Calculated properties

AgGeTe4 (space group P21/m); r²SCAN+rVV10; bulk resistivity times mean free path along the axis where the product is largest: 76.9 ×10⁻¹⁶ Ω m²
BaNiSc₂S₄ (space group Cmcm); DFT-r2SCAN; G: 45.1 GPa; modulus of elasticity: 114 GPa; Poisson ratio: 0.27; D_calc: 4.28 g/cm3; hydrostatic bulk modulus: 82.4 GPa; elastic anisotropy index Aᵁ: 0.13
BiVO₄ (space group Pbcn); DFT-r2SCAN; C44: 21.0 GPa; C55: 65.4 GPa; C66: 26.8 GPa
ScCrRh₆ (space group P4/mmm); DFT-r2SCAN; C11: 381 GPa; C12: 102 GPa; C13: 169 GPa; C33: 322 GPa; C44: 157 GPa; C66: 81.3 GPa
Cr₂CoRu (space group Pmmm); DFT-r2SCAN; DOS(EF): 1.24 per eV per atom
TmMnGe (space group Pnma); DFT-r2SCAN; bulk resistivity times mean free path along the axis where the product is largest: 59.7 ×10⁻¹⁶ Ω m²
CsRbHfO3 (space group Cmcm); DFT-r2SCAN; hole effective mass along c: 1.2 m_e; mh* along a: 11 m_e; hole mass along the b-axis: 49 m_e
Sc4RuRh3 (space group Pmmm); DFT-r2SCAN; L* (CIELAB colour): 72; CIELAB red-green coordinate a*: 9; b*: 12; C*: 15
Nb₆Mo₅Ge (space group Immm); DFT-r2SCAN; atomic volume: 17 Å³ per atom
BaHI₃O₉ (space group P2₁/c); DFT-r2SCAN; first-neighbor distance r(H–O): 0.98 Å; first-neighbor distance r(I–O): 1.80 Å; first-neighbor distance r(Ba–O): 2.70 Å
MgNiBN (space group P4/nmm); DFT-r2SCAN; atomic volume: 10 Å³ per atom
Co₂N (space group Cmmm); DFT-r2SCAN; partial DOS of Co 3d states at EF per eV and Co atom: 0.37; partial DOS of N 2p states at EF per eV and N atom: 0.063
Sr₃CuTa₂O₉ (space group C2/m); DFT-HSE06; computed bandgap energy: 3.8 eV
CrFeRh₁₄ (space group P4/mmm); DFT-r2SCAN; average Cr Bader charge: 1.02 e; average Fe Bader charge: 0.77 e; average Rh Bader charge: -0.13 e
Y₅Sc₄ (space group I4/mmm); DFT-r2SCAN; log-log slope of magnetic moment versus volume: 0.74; hydrostatic bulk modulus: 43.2 GPa
Ta2MnFe3 (space group P63/mmc); DFT-r2SCAN; reflectance at 450 nm: 57 %; reflectance at 550 nm: 62 %; reflectance at 633 nm: 61 %; reflectance at 650 nm: 61 %
Sr₂AuZn₄Si₃ (space group P-4m2); DFT-r2SCAN; wavelength at the reflectance minimum: 730 nm; reflectivity at the dip wavelength: 41 %
Ti2WPt (space group P4/mmm); DFT-r2SCAN; formation energy: -0.6 eV per atom
C₇H₆AgN₅ (space group P2₁/c); r²SCAN + spin-orbit coupling; magnitude of the valence-band spin splitting: 0.00 meV; coefficient α of the SOC-induced valence-band spin splitting: 0.00 eV Å; CB spin splitting: 0.00 meV; linear spin-splitting coefficient of the conduction band: 0.00 eV Å
CsAgScTe₃ (space group P2₁/m); r²SCAN+rVV10; average Cs Bader charge: 0.77 e; average Ag Bader charge: 0.07 e; average Sc Bader charge: 1.68 e; average Te Bader charge: -0.84 e
Cu₃Au₃Al₂ (space group Pmmm); DFT-r2SCAN; DOS at the Fermi level (SOC included): 0.28 per eV per atom
CaMnTi(PO₄)₃ (space group Cc); DFT-HSE06; computed Eg^dir: 2.56 eV
La₂AgZn (space group Fm-3m); DFT-r2SCAN; mean La Bader volume: 25.4 Å^3; mean Ag Bader volume: 30.3 Å^3; mean Zn Bader volume: 28.0 Å^3
Hf₂CuAs₃ (space group P-4m2); DFT-r2SCAN; unscreened plasma frequency: 4.36 eV; vF,rms: 6.35 ×10⁵ m/s; product of resistivity and mean free path: 18.8 ×10⁻¹⁶ Ω m²; minimum plasma frequency: 2.42 eV; maximum Drude plasma frequency: 5.06 eV; figure of merit ρλ along the optimal transport axis: 15.0 ×10⁻¹⁶ Ω m²